Computed values

| Formula | Case | Functional | r(Rh-H) [Å] | Smallest bonded Rh–Rh distance [Å] | Length of the longest rhodium–rhodium bond [Å] |
|---|---|---|---|---|---|
| Rh(111) (clean surface) | surface Rh atom (bonded to H and 9 Rh; 0.1 Å above the adsorbate-free surface's top heavy atom) beside intact adsorbed SiMe4, θ = 1.01 nm⁻² | r²SCAN+rVV10 | 1.97 | 2.68 | 2.71 |